{"compound": "Cu2Co(100)", "space_group": "C2/m", "system": "slab thickness = 12.2 Å", "method": "r2SCAN meta-GGA", "total magnetic moment per atom [μB/atom]": 0.6}
{"compound": "Mg2CaSb2(0001)", "space_group": "P-3m1", "system": "slab thickness = 22.7 Å", "method": "DFT-LDA", "remark": "doubtful: it includes the strain energy of another functional's geometry", "γ_surf [J/m2]": 0.6}